DFT results

PBEsol gives a neutral Se vacancy in GeSe2 [I-42d] (30-atom cell, Ge-rich) a defect formation energy of 0.84 eV.
r²SCAN+SOC gives a neutral Au vacancy (site 2 of 3) in Pd6Au5Al [Immm] (24-atom cell, from the pure elements) (remark: doubtful: it includes the strain energy of another functional's geometry) a defect formation energy of 1.53 eV.
r²SCAN+rVV10 predicts that a neutral V_Mg center in BLiMgN2 [I-4m2] (45-atom host supercell, chemical potentials taken from the elemental phases) (remark: doubtful: it includes the strain energy of another functional's geometry) has a defect formation energy of 7.10 eV.
r2SCAN predicts that a neutral Ni_Pd center (next to 4 Ni, 4 Pd and 4 Sn) in Ni3Pd3Sn2 [Pmmm] (32-atom host supercell, chemical potentials taken from the elemental phases) has a defect formation energy of 0.59 eV.
rev-vdW-DF2 predicts that a neutral V_Se center (site 2 of 5) in Sb2Se5Sn [P1] (32-atom host supercell, chemical potentials taken from the elemental phases) (remark: doubtful: it includes the strain energy of another functional's geometry) has a defect formation energy of 0.85 eV.
MACE-MPA-0 (machine-learned potential) gives a neutral H_i center in Hf3NbV8 [Cm] (36-atom host supercell, chemical potentials taken from the elemental phases) a defect formation energy of -0.67 eV.
r²SCAN+SOC predicts that a neutral In interstitial in InGa6P3Sb4 [Cm] (42-atom cell, from the pure elements) (remark: doubtful: it includes the strain energy of another functional's geometry) has a defect formation energy of 1.78 eV.
PBEsol+D3 gives a neutral V_Ga center (site 6 of 6) in AlAs6Ga6P [R3m] (42-atom host supercell, chemical potentials taken from the elemental phases) (remark: doubtful: it includes the strain energy of another functional's geometry) a defect formation energy of 3.27 eV.
HSE06 gives a neutral Pt_Rh center in PtRh2 [P-3m1] (27-atom supercell, Pt-rich conditions) (remark: doubtful: it includes the strain energy of another functional's geometry) a defect formation energy of -0.05 eV.
HSE06 gives a neutral N_i center in CaLa2Zn [P4/mmm] (32-atom host supercell, chemical potentials taken from the elemental phases) (remark: doubtful: it includes the strain energy of another functional's geometry) a defect formation energy of -2.21 eV.
r2SCAN predicts that a neutral P vacancy (site 3 of 4) in In2AlP2As [Cm] (36-atom cell, from the pure elements) (remark: doubtful) has a defect formation energy of 2.92 eV.
MS-B86bl gives a neutral V_P center (site 4 of 6) in AlGaIn4P6 [P3m1] (48-atom host supercell, chemical potentials taken from the elemental phases) (remark: doubtful: it includes the strain energy of another functional's geometry) a defect formation energy of 3.19 eV.